rev-vdW-DF2 run on C2/Ir(211) adsorption system (remark: this method missed its lab check) finished: formation energy (against CH4(g) and H2(g)) = 2.46 eV